Within DFT (r2SCAN), a-InGaZnO (In:Ga:Zn = 3:2:1) with one O atom replaced by N (charge state 0, bond lengths N–Ga 1.89 and 1.98 Å, N–In 2.23 Å) (remark: a learned potential made the glass) is found to have a Bader charge of that N of -1.18 e.
a-InGaZnO (In:Ga:Zn = 2:3:1) with one O atom replaced by N (charge state 0, bond lengths N–Ga 1.90 and 1.97 Å, N–In 2.17 Å) was studied in DFT (r2SCAN) (remark: a learned potential made the glass), where its Bader charge of that N equals -1.16 e.
Within DFT (r2SCAN), a-InGaZnO (In:Ga:Zn = 5:1:3) with one O atom replaced by N (charge state 0, bond lengths N–Zn 1.93 and 2.02 Å, N–In 2.27 Å) (remark: a learned potential made the glass) is found to have a Bader charge of that N of -1.19 e.
N on O's site in amorphous In-Ga oxide (In:Ga = 1:5) (charge 0, with N bonded to Ga at 1.92 Å, Ga at 2.00 Å, Ga at 2.03 Å, In at 2.62 Å) was studied in DFT (r2SCAN) (remark: a learned potential made the glass), where its Bader charge of that N equals -1.26 e.
Within DFT (r2SCAN), N-doped amorphous In-Zn-O (one N_O, In:Zn = 2:1) (charge state 0, bond lengths N–Zn 1.89 and 2.02 Å, N–In 2.09 Å) (remark: a learned potential made the glass) is found to have a Bader charge of that N of -1.09 e.
a-InGaZnO (In:Ga:Zn = 1:2:1) with one O atom replaced by N (charge 0, with N bonded to Zn at 1.90 Å, Zn at 1.93 Å, Ga at 1.97 Å, Zn at 2.07 Å) was studied in DFT (r2SCAN) (remark: a learned potential made the glass), where its Bader charge of that N equals -1.27 e.
a-InGaZnO (In:Ga:Zn = 2:1:2) with one O atom replaced by N (charge 0, with N bonded to Zn at 1.98 Å, In at 2.10 Å, In at 2.22 Å, In at 2.32 Å) was studied in DFT (r2SCAN) (remark: a learned potential made the glass), where its Bader charge of that N equals -1.21 e.
Within DFT (r2SCAN), N occupying the oxygen site in underdense a-InGaZnO4 (ρ = 4.75 g cm⁻³) (charge 0, with N bonded to Ga at 1.90 Å, Zn at 1.97 Å, In at 2.11 Å) (remark: a learned potential made the glass) is found to have a Bader charge of that N of -1.12 e.
a-InGaZnO (In:Ga:Zn = 4:2:3) with one O atom replaced by N (charge 0, with N bonded to Ga at 1.90 Å, Ga at 1.91 Å, In at 2.23 Å, In at 2.40 Å) was studied in DFT (r2SCAN) (remark: a learned potential made the glass), where its Bader charge of that N equals -1.32 e.